Computed values

Crystal & Space group & Case & Functional & Remark & Result \\
\hline
Zn(C$_2$H$_5$)$_2$* dissociation into Zn(C$_2$H$_5$)* and C$_2$H$_5$* on F-precovered Ir(111) (11.6 F/nm²) & - & 1.03 nm² cell & rev-vdW-DF2 & this method missed its lab check on clean surfaces' barriers; a reactant or product has no intact minimum; further bonds break past the saddle & apparent activation energy relative to the gas-phase reactant -2.74 eV \\
reaction Ir(CH3C(O)CHC(CH2)O)(acac)2* → Ir(acac)2* + CH3C(O)CHC(CH2)O* on Si-terminated IrSi(011) (axes b < a < c) & - & acac: acetylacetonate & rev-vdW-DF2 & the barrier may be too low, as DFT didn't follow the whole path; DFT didn't follow the whole path & breaking Ir-O bond distance at the TS 2.62 Å; absolute value of the transition-state imaginary frequency, frozen slab 74 cm^-1; Bader charge on the adsorbate in the transition state (net) -3.06 e; ZPE difference between transition state and initial state -0.03 eV \\
gas-phase dissociation SiEt2Cl2 → SiEtCl2 + C2H5 & - & - & ωB97M-V//ωB97X-D3(BJ) & not checked against measurements & BDE at 0 K 3.88 eV \\
fluorinated hexagonal wurtzite (P6_3mc) ZnO(10$\bar{1}$0) with 11.9 F/nm² & - & ligand transfer F* + TiCl4 → Cl* + TiFCl3, which hands Cl to a top Zn atom (originally bonded to 4 F and 1 O; already with 1 Cl in place of as many F), 1.34 nm² cell & RPBE//r2SCAN+rVV10 & not checked against measurements; the surface is metastable, as it has a lower form & E$_{ads}$ of the reactant prior to reaction (more negative = stronger binding) 0.97 eV; reaction energy from the separated reactants to the separated products -0.55 eV; reaction energy with products still adsorbed, relative to the separated reactants -0.08 eV; ΔE$_{des}$ of the gaseous product -0.46 eV \\
SiO2 on the polar faces of 4H-SiC & - & Si atom (bonded to 1 H at 1.48 Å and 3 C at 1.86 to 1.88 Å; bonded to the added H; 0.9 Å into the 4H-SiC from the interface at the Si face (0001) of 4H-SiC) at interstitial H (charge 0; spin moment 1 μB; 0.6 Å into the amorphous SiO2 from the interface at the Si face (0001) of 4H-SiC) in a stack & r2SCAN ΔSCF on HSE06 geometries & atoms' shifts narrowly missed their lab check; one small model of the interface; the mean of any spin-split line; the frozen core made Si's shifts 12% too large in test molecules & Si 2p binding energy shift with respect to the same atom without the defect -0.22 eV \\
clean α-Al$_2$O$_3$(0001) & - & ligand transfer O* + CF4 → O-CF3* + F*, which hands F to a top Al atom (originally bonded to 3 O), 1.37 nm² cell & HSE06-D3(BJ)//r2SCAN+rVV10 & not checked against measurements; other bonds change too & product energy with respect to the separated reactants -2.23 eV \\
bare Ru(0001) slab & - & (1-ethyl-1,4-cyclohexadiene)(ethylbenzene)ruthenium adsorbed on a full inhibitor layer of acetylacetone (enol) (bound by Hacac → C5H7O2* + ½ H2; 2.5 per nm²), less one molecule per cell,, 1.57 nm² cell, gas at 10 Pa & transition-state theory on r2SCAN+rVV10 & not checked against measurements; with estimated vibrations & log10 of the fractional coverage of physisorbed or chemisorbed intact molecules in equilibrium with the gas at 250 °C, not counting reactions -3.7 \\
zinc-blende AlP & F$\bar{4}$3m & In on the Al site, neutral, 1e20 defects/cm³ & PBEsol (partly with r2SCAN force constants) + T-matrix and Boltzmann transport & the same calculation in r2SCAN missed its lab check & LTC at 300 K with the defect modelled solely by its mass difference ΔM 40.1 W/m·K; phonon thermal conductivity at 300 K with defect-induced force-constant changes but no mass difference 75.4 W/m·K \\
N on O's site in amorphous Ga2O3 & - & charge -1, as a nitride ion, with N bonded to Ga at 1.80 Å, Ga at 1.85 Å, Ga at 1.86 Å & r²SCAN & a learned potential made the glass & highest harmonic vibrational frequency of the defect atoms (host fixed) 778 cm^-1; AIM charge q(N) of that atom -1.62 e \\
gaseous Rh(iPr-amd)⁺ & - & doublet, cation of: (N,N'-diisopropylacetamidinato)rhodium & r2SCAN-D4//ωB97X-D3(BJ) & - & ΔE$_{el}$(doublet → quartet) 0.49 eV \\
In$_2$O$_3$ (amorphous) & - & O atom (of a hydroxyl; neighbours In at 2.20 Å (which has 5 O), In at 2.21 Å (5 O), In at 2.62 Å (6 O); H at 0.995 Å; 1.0 Å from the defect) at interstitial H (charge +1; as a hydroxyl; nearest metals In at 2.6 Å, In at 2.7 Å, In at 2.8 Å, In at 2.9 Å and In at 3.1 Å) & HSE06 on r2SCAN geometries & such values missed their lab check; a learned potential made the glass & nuclear quadrupole coupling constant C_Q of ¹⁷O 5.10 MHz; quadrupolar asymmetry parameter η$_Q$ 0.68 \\
gas-phase reaction HCl + Si(NH2)3 → H + SiCl(NH2)3 & - & second reactant: a molecular model of a K centre, which is a threefold Si with an unpaired electron; surface modeled: silicon nitride & r2SCAN-D4//ωB97X-D3(BJ) & not checked against measurements & enthalpy change from reactants to products at 298 K -61.2 kJ/mol \\
homogeneous gas reaction in which SiH(CH$_3$)$_3$ and BH$_3$ swap ligands to yield SiH$_2$(CH$_3$)$_2$ and BH$_2$CH$_3$ & - & - & transition-state theory with Eckart tunneling on PW6B95-D3(BJ)//ωB97X-D3(BJ) & not checked against measurements & log10 k at 100 °C (high-pressure limit, k in cm³ molecule⁻¹ s⁻¹) -19.4; log10 k at 200 °C (high-pressure limit, k in cm³ molecule⁻¹ s⁻¹) -18.2; log10 k at 300 °C (high-pressure limit, k in cm³ molecule⁻¹ s⁻¹) -17.4; log10 k at 400 °C (high-pressure limit, k in cm³ molecule⁻¹ s⁻¹) -16.8 \\
an isolated pair of neutral Ga and W atoms & - & lowest electronic state found, spin-unrestricted & scalar-relativistic r2SCAN & - & S² expectation value at an internuclear distance of 1.4 Å 3.78; S² expectation value at an internuclear distance of 1.5 Å 3.78; S² expectation value at an internuclear distance of 1.6 Å 3.79; S² expectation value at an internuclear distance of 1.8 Å 8.81; S² expectation value at an internuclear distance of 2 Å 8.87; S² expectation value at an internuclear distance of 2.2 Å 9.00 \\
gas-phase ligand exchange Ru(EtCp)(dmpd) + AlH3 → RuH(EtCp) + AlH2(dmpd) & - & dmpd: 2,4-dimethylpentadienyl & PBE0-D3(BJ)//ωB97X-D3(BJ) & not checked against measurements; one step's saddle wasn't found in DFT & H(TS) − ΣH(isolated starting reactants) at 298 K for step 1 of 2 on the singlet path 2.4 kJ/mol \\
Mo(110) (clean surface) & - & Cl atom (bonded to Si, and to Mo of the surface; one of 4 alike) of intact adsorbed Si2Cl6, coverage 0.89 per nm² & RPBE ΔSCF on r2SCAN+rVV10 geometries & not checked against measurements; at best metastable, as a reacted form is lower & ΔE$_B$(Cl 2p3/2) relative to Si-bonded Cl in Si$_2$Cl$_6$ gas with the surface's pre-adsorption work function added -1.41 eV \\